{"compound": "AlB2N2P", "space_group": "Cm", "method": "PW91", "remark": "doubtful: it includes the strain energy of another functional's geometry", "ΔHf [eV per atom]": -0.7}
{"compound": "Ga2AlAs3", "space_group": "P3m1", "method": "GW (G0W0@PBE)", "computed band-gap energy [eV]": 1.2}
{"compound": "In2GeGa2Te5", "space_group": "R3m", "system": "(0001) plane strained biaxially by -1.5%", "method": "PET-OMat-S (machine-learned potential)", "atomic volume [Å3/atom]": 28}
{"compound": "Ru3Co2Al5", "space_group": "C2/m", "method": "PBE", "atomic volume [Å3/atom]": 13}
{"compound": "ordered W0.5Mo0.5", "space_group": "Cmme", "system": "(001) plane strained biaxially by -1.6%", "method": "PBEsol", "average DOS within approximately ±0.2 eV of the Fermi level [states/eV per atom]": 0.545, "mean in-plane stress (negative in compression) [GPa]": -8.967}
{"compound": "ZnIn2S4 (zinc indium sulfide)", "space_group": "I-4", "method": "PBE", "computed band-gap energy [eV]": 1.6, "observed": "ZnIn2S4 (phase not stated): band gap = 2.3 eV"}
{"compound": "In3Ga2Al2P7", "space_group": "R3m", "method": "GFN1-xTB (tight binding)", "atomic volume [Å3/atom]": 24}
{"compound": "Pb6S5Se", "space_group": "C2/m", "system": "at 2 GPa", "method": "PBE", "atomic volume [Å3/atom]": 26}
{"compound": "RuCo2Cu", "space_group": "C2/m", "system": "+3.6% uniaxial strain along [010], other dimensions held", "method": "SevenNet-0 (machine-learned potential)", "remark": "not the ground state", "ΔE vs. the undeformed cell [meV atom⁻¹]": 11.71, "uniaxial stress σ (positive in tension) [GPa]": 8.158}
{"compound": "FeCo9", "space_group": "Amm2", "system": "-3% axial strain along [010] at fixed cross-section", "method": "PBE", "average DOS within approximately ±0.2 eV of the Fermi level [states/eV per atom]": 0.922, "spin polarization P close to the Fermi level [%]": -62.26, "maximum site-projected spin moment [Bohr magnetons]": 2.441, "ΔE vs. the undeformed cell [meV atom⁻¹]": 11.88, "uniaxial stress σ (positive in tension) [GPa]": -12.14}
{"compound": "Ru3Pt", "space_group": "Imm2", "system": "(001) plane strained biaxially by +0.75%", "method": "SCAN", "average DOS within approximately ±0.2 eV of the Fermi level [states/eV per atom]": 1.047, "average band velocity magnitude at EF [10⁵ m/s]": 4.037}
{"compound": "CaNi2Si2", "space_group": "I4/mmm", "method": "MS2", "average DOS within approximately ±0.2 eV of the Fermi level [states/eV per atom]": 0.571}